DFT results

| Compound | System | Method | Remark | Result |
|---|---|---|---|---|
| third transition state in the aqueous cleavage of the Si-Si bond of Si(SiH3)(OH)2-SiH3 (a cluster model of silicon) by F⁻ | 3 further explicit waters, etchant at 1 mol/L, associative path; at this point: H transfer | B3LYP-D4/C-PCM | - | Si-Si bond distance (bond to the leaving group) 4.090 Å; magnitude of the imaginary vibrational frequency 880 cm⁻¹ |
| an adlayer of dmbd on Ru(10-15) | 1.69 nm² cell, dmbd: 2,3-dimethylbutadiene | RPBE//rev-vdW-DF2 | not checked against measurements | mean adsorption energy per adsorbate at 0.6 per nm² (negative values mean binding) -1.66 eV; mean adsorption energy per adsorbate at 1.2 per nm² (negative values mean binding) -1.52 eV; mean adsorption energy per adsorbate at 1.8 per nm² (negative values mean binding) -1.31 eV; mean adsorption energy per adsorbate at 2.4 per nm² (negative values mean binding) -1.06 eV; mean adsorption energy per adsorbate at 3.0 per nm² (negative values mean binding) -0.34 eV |